1. TiNbRu2 [P4/mmm], silver replacing titanium, 25% Ag-doped, under +1% (001) epitaxial strain: DFT (PBEsol) (remark: doubtful) density of states within about 0.4 eV of the Fermi level 0.499 states/eV per atom